Calculated properties

r2SCAN meta-GGA gives NiBi2 [C2/m] a lattice parameter a of 13.02 angstrom, a unit-cell parameter b of 4.059 angstrom, a unit cell dimension c of 5.562 angstrom, a density of 10.94 g/cm³, an average nearest-neighbor distance of 2.683 angstrom and a lattice parameter β (conventional cell) of 100.1 degrees.